| Crystal | Space group | Case | Method | Smallest ħω of the three localized P modes in a rigid host lattice [meV] | P vibrational energy ħω (middle of three modes, frozen host lattice) [meV] | ħω_max of the three P modes (fixed host) [meV] |
|---|---|---|---|---|---|---|
| VSi2 | P6222 | interstitial P, most stable site, P next to 4 Si and 4 V | r²SCAN | 50 | 54 | 56 |